DFT results

At the r²SCAN level, the recoil ejection of HfBr from the surface of rearranged form of bare monoclinic HfO2(001), then modified (O replaced by 2 Br: 0.9 per nm²) (kick along the outward normal to the group HfBr as a whole with ligands that it shared with its neighbours, which has 5 Hf-O and 2 Br-Hf bonds to the surface and whose Hf lies 1.92 Å below the highest atom, 1.06 nm² cell at 0 K) (remark: not checked against measurements) shows an E_removal (neutral HfBr to infinite separation, unrelaxed) of 21.55 eV.